Simulation summary

HISS gives monoclinic Cd<sub>3</sub>Zn<sub>2</sub>Se<sub>4</sub>Te [#8] (at 2 GPa) a mean atomic volume of 26.3 Å³ per atom.
DFT (PBEsol) gives tetragonal Nb<sub>2</sub>PtAu [#139] an E<sub>f</sub> of -0.39 eV per atom.
r2SCAN+D3(BJ) gives LiNbO3-type zinc metagermanate [#161] (+3.6% shear strain between [1-100] and [11-20]) a calculated E<sub>g</sub> of 2.41 eV.
DFT (PBEsol) predicts that cubic ZrNb<sub>3</sub>C<sub>4</sub> [#221] has an E<sub>f</sub> of -0.70 eV per atom.
SevenNet-0 (machine-learned potential) predicts that monoclinic Na<sub>2</sub>HgSiS<sub>3</sub>Se [#8] (on the lattice of Ag2HgSiS3Se) (remark: doubtful: a control may not isolate what it is meant to, or may not be quite as described; without LO-TO splitting) has a highest-frequency Γ mode without LO–TO splitting of 504 cm-1.
PET-OMat-S (machine-learned potential) predicts that hexagonal Au<sub>3</sub>Ni<sub>2</sub>In [#187] has a single-crystal elastic constant C44 of 40.38 GPa, a ν<sub>VRH</sub> of 0.405, a longitudinal sound velocity v<sub>l</sub> (polycrystalline) of 3.382 km/s, a shear sound speed (polycrystalline) of 1.351 km/s and a Θ<sub>D</sub> (elastic) of 179.5 K.
DFT (PBEsol) gives tetragonal TiAu<sub>2</sub>Sn [#123] a density of states N(E) averaged over approximately E<sub>F</sub> ± 0.2 eV of 0.679 states/eV per atom, an average Fermi velocity of 3.875 10⁵ m/s, an isotropic shear modulus μ (Hill approximation) of 42.96 GPa, a Hill Young's modulus E<sub>H</sub> of 116.9 GPa, a single-crystal elastic constant C11 of 186.8 GPa and a single-crystal elastic constant C12 of 112.1 GPa.
PET-MAD-S 1.6 (machine-learned potential) predicts that monoclinic TaW<sub>2</sub>N<sub>3</sub> [#8] has a mean atomic volume of 10.4 Å³ per atom.
optB88-vdW predicts that Hf2TiTe6 [R-3] has a mean atomic volume of 30.8 Å³ per atom.
PBEsol+SOC predicts that Sc2AsTe [R3m] has a density of states N(E) averaged over approximately E<sub>F</sub> ± 0.2 eV of 0.569 states/eV per atom and an average Fermi velocity of 3.264 10⁵ m/s.
DFT (PBEsol) gives PbGe2Si5 [R3m] a mean atomic volume of 22.7 Å³ per atom.
SG4 gives rhombohedral GaIn<sub>4</sub>As<sub>3</sub>P<sub>2</sub> [#160] (at 3 GPa) (remark: without LO-TO splitting) a highest-frequency Γ mode without LO–TO splitting of 337 cm-1.